Cl1 Gd1 H2 O2 (P2₁/m), neutral vacant H site (Va(H)) (site 2 of 2), 24-atom cell
functional: DFT-r2SCAN
theoretical largest spacing between adjacent energy levels near the Fermi level: 3.128 eV
theoretical energy gap between occupied and unoccupied states: 1.281 eV

Pb2 Se5 Sn4 Te1 (P3m1), neutral vacant Se site (Va(Se)) (site 4 of 5), 36-atom cell
functional: DFT-r2SCAN
mean outward displacement of first-shell atoms from the defect site: -0.142 Å
largest displacement magnitude among host-lattice atoms: 0.400 Å

Ag1 Au8 (I4/mmm)
functional: MS0
theoretical band gap: 0.0 eV

Zr5TaGe4 (P4/m), neutral Zr vacancy (4-fold site), 30-atom cell, from the pure elements
functional: DFT-PBEsol
E_form: 3.1 eV

As2 Na1 Pt1 Rb1 (C2/c)
functional: r²SCAN+D3(BJ)
theoretical largest spacing between adjacent energy levels near the Fermi level: 0.508 eV
theoretical energy gap between occupied and unoccupied states: 0.508 eV

MgScZr2 (P4mm), (110) surface, 4.5 Å film
functional: DFT-r2SCAN
vacuum work function: 3.5 eV

potassium manganate(VII) (KMnO₄) (Pnma), (001) face, 3.7 Å film
functional: DFT-HSE06
ionisation energy: 8.5 eV

TiNb3C2P2 (P3m1), (11-20) surface, 6.5 Å film
functional: HSE12s
vacuum work function: 4.2 eV

hafnium diantimonide (HfSb₂) (I4/mcm), (101) face, 4.5 Å film
functional: DFT-HSE06
vacuum work function: 4.5 eV

Al3 As2 B3 P4 (Cm)
functional: SCAN0
theoretical largest spacing between adjacent energy levels near the Fermi level: 2.069 eV
theoretical energy gap between occupied and unoccupied states: 2.069 eV

Al2 Cu1 Pd6(100) surface (Fmmm), 4.0 Å film
functional: DFT-HSE06
theoretical band gap: 0.0 eV

ordered Ag₃Ga₀.₅Al₀.₅ (P4/mmm), neutral O in an interstitial position (Oᵢ), 32-atom cell
functional: r²SCAN+D3(BJ)-ATM
electronic density of states near the Fermi level (within about 0.4 eV): 0.262 states/eV per atom

Ag1 Ga1 La6(100) surface (I4/mmm), 13.3 Å film
functional: HSEsol
vacuum work function: 2.9 eV

Mg5 Pd2 Sr1(010) surface (Immm), 12.2 Å film
functional: SevenNet-0 (machine-learned potential)
specific surface energy: 0.5 J/m²

Ge2 Ni1 Sr1(001) surface (Cmcm), 4.2 Å film
functional: DFT (LDA)
theoretical band gap: 0.0 eV

silver metaborate (AgBO₂) (I4̄2d), (110) face, 4.9 Å film
functional: DFT-r2SCAN
average distance from each atom to its closest neighbor: 1.627 Å
vertical distance between the film's topmost and bottommost nuclei: 4.293 Å
closest atom–atom distance: 1.349 Å

Cr1 Rh3(0001) surface (P6₃/mmc), 6.3 Å film
functional: DFT-r2SCAN
remark: doubtful
average distance from each atom to its closest neighbor: 2.644 Å
vertical distance between the film's topmost and bottommost nuclei: 4.283 Å
closest atom–atom distance: 2.639 Å

Mg6ZnHgSe6Te2 (Cm)
functional: DFT (LDA)
reciprocal of the direction-averaged inverse hole effective mass: 0.292 m0

Pd2 Y3 Zn1(101̄0) surface (P3̄m1), 12.8 Å film
functional: DFT-HSE06
remark: doubtful: it includes the strain energy of another functional's geometry
specific surface energy: 1.1 J/m²

Ru1 Y8 (P6̄2m), neutral vacant Y site (Va(Y)) (13-fold site), 27-atom cell, Y-rich
functional: DFT-HSE06
remark: doubtful: it includes the strain energy of another functional's geometry
E_form: 1.9 eV

Ag2 Au9 Mn1 (P4/mmm), neutral O in an interstitial position (Oᵢ), 24-atom cell
functional: DFT-r2SCAN
remark: not the ground state
electronic density of states near the Fermi level (within about 0.4 eV): 0.279 states/eV per atom
spin polarisation near the Fermi level: -7.13 %
total spin moment ms of the cell: 9.332 μ_B
maximum local spin moment: 4.387 μ_B

Ba6 In1 Mg2 (Fmmm)
functional: HSEsol
electronic density of states near the Fermi level (within about 0.2 eV): 0.792 states/eV per atom

Al6 In1 Sb7 (R3m), neutral vacant Al site (Va(Al)) (site 6 of 6), 42-atom cell
functional: DFT-PBEsol
remark: doubtful: the moment doesn't fit the electron count, so bands are partly filled on this k-mesh
total spin moment ms of the cell: 0.719 μ_B
maximum local spin moment: 0.090 μ_B

LaCu7O12 (Im-3), neutral O vacancy, 40-atom cell
functional: DFT-r2SCAN
mean outward displacement of first-shell atoms from the defect site: 0.042 Å
largest displacement magnitude among host-lattice atoms: 0.149 Å

MnCr2TeO8 (Cmmm), (010) surface, 9.6 Å film
functional: r²SCAN+rVV10
remark: not the ground state
net spin moment: 0.8 μB per atom

Pb1 Se1 Sn4 Te4 (I4/mmm)
functional: DFT-r2SCAN
mean atomic volume: 32 Å3/atom

ilmenite-type CuVO₃ (R3̄), Sb-on-vanadium substitution (Sb(V)), 1 in 8
functional: DFT-HSE06
theoretical largest spacing between adjacent energy levels near the Fermi level: 1.464 eV
theoretical energy gap between occupied and unoccupied states: 1.464 eV

AgAlSe2O8 (C2/m), In substituting for Al, 1 in 4
functional: DFT-r2SCAN
length of lattice vector a: 8.200 Å
length of lattice vector b: 5.383 Å
lattice constant c: 7.286 Å
average distance from the impurity site to the 6 nearest atoms: 2.127 Å
relative change in volume per atom: 3.241 %

Ti2VMoC4 (R3m)
functional: DFT-r2SCAN
formation energy from the elements: -0.7 eV per atom

Ir2 Sc3 Zn1(101) surface (P4/mmm), 6.1 Å film
functional: DFT-r2SCAN
vacuum work function: 3.5 eV

Te1 Zr7 (Fm3̄m)
functional: DFT-r2SCAN
electronic density of states near the Fermi level (within about 0.4 eV): 1.124 states/eV per atom

Nb1 O6 Ta2(101) surface (P4₂/mnm), 8.6 Å film
functional: r²SCAN+D3(BJ)
electron affinity (EA): 4.6 eV